DFT results

HSE06 gives the vacancy-Y pair (v(N)–Y(Al)) in 2H-AlN (charge -2, spin 1/2, about Cs symmetry, nucleus: N with 4 Al at 1.86 to 1.94 Å, 4.19 Å from the atom with the most spin, mean of 2 alike) a ¹⁴N A-tensor eigenvalue of smallest magnitude of 4.16 MHz, an intermediate-magnitude principal value of the ¹⁴N hyperfine tensor of 4.30 MHz, a principal ¹⁴N hyperfine coupling constant of largest magnitude of 6.31 MHz and a core polarisation term of the ¹⁴N isotropic HFCC of -0.46 MHz.